DFT results

With DFT-LDA, we obtain for Ba2PbTe3 (P-3m1) a mean electron effective mass of 0.24 m_e.
Calculations on PdAgZnAl (P42/mmc) with MACE-MPA-0 (machine-learned potential) yield a volume of 15.3 Å³/atom.
Measurements on Li2O (cubic, Fm-3m) find a refractive index of 1.644 (at 589 nm, 298 K). Calculations on Li2O (Pnma) with DFT (PBEsol) yield an onset of strong absorption (10 per μm) of 6.161 eV, a reflectance at 589 nm of 8.061 %, a refractive index at 589 nm of 1.793, an extinction coefficient at 589 nm of 0.000, a refractive index at 193 nm of 2.393 and an extinction coefficient at 193 nm of 0.186.
With SevenNet-l3i5 (machine-learned potential), we obtain for A15 Cr3Rh (Pm-3n) a volume of 12.5 Å³/atom.
Calculations on Ca2WTiO6 (C2/m) with DFT (PBEsol) yield a density of states within about 0.2 eV of the Fermi level of 0.337 states/eV per atom, a shear modulus (Hill average) of 80.90 GPa, a Young's modulus (Hill average) of 212.4 GPa, a Poisson's ratio (Hill average) of 0.312, a longitudinal speed of sound in a polycrystal of 7.088 km/s and a transverse speed of sound in a polycrystal of 3.702 km/s.
With r2SCAN+D3(BJ), we obtain for C$_5$H$_4$N$_2$O$_2$ (P2$_1$/m, #11) (at a pressure of 3 GPa) (remark: doubtful) a mean electron effective mass of 2.85 m_e.
With MACE-MPA-0+D3(BJ) (machine-learned potential), we obtain for AsSeCl (P21/m) a shear modulus (Hill average) of 8.44 GPa, a Young's modulus (Hill average) of 22.27 GPa and a Poisson's ratio (Hill average) of 0.319.
With DFT (PBEsol), we obtain for FePd$_2$Rh (I$\bar{4}$m2, #119) a volume of 13.7 Å³/atom.
Calculations on Pd$_8$Cd (I4/mmm, #139) with MACE-MPA-0 (machine-learned potential) yield a volume of 15.9 Å³/atom.
With MACE-MPA-0 (machine-learned potential), we obtain for MoRu$_2$Ni (P4/mmm, #123) an elastic constant C44 of 152.4 GPa, a Poisson's ratio (Hill average) of 0.307, a longitudinal speed of sound in a polycrystal of 6.465 km/s, a transverse speed of sound in a polycrystal of 3.414 km/s and an elastic Debye temperature of 477.2 K.
Calculations on Cu3Au-type PtCu$_3$ (under uniaxial strain of +3% in the [110] direction) with DFT (PBEsol) yield a density of states within about 0.2 eV of the Fermi level of 0.454 states/eV per atom, an energy relative to the unstrained cell of 4.940 meV/atom and a uniaxial stress, positive in tension of 4.144 GPa.
Calculations on Cd$_4$Sb$_2$S (I4/mmm, #139) with BEEF-vdW yield a density of states within about 0.2 eV of the Fermi level of 0.463 states/eV per atom.
Calculations on MnCd$_2$Bi$_3$S$_6$ (C2/m, #12) with hybrid DFT (HSE06) (remark: not the ground state) yield a formation energy of -0.30 eV/atom.
With hybrid DFT (HSE06), we obtain for nickel molybdate (Cmcm, #63) (moments aligned in the same direction) a net magnetic moment of 0.33 μB/atom.
With MS-PBEl, we obtain for Ba$_2$SrCaP$_2$O (Cmcm, #63) a volume of 27.8 Å³/atom.
With DFT (r2SCAN), we obtain for KTlZn2As2 (P-3m1) a volume of 25.9 Å³/atom.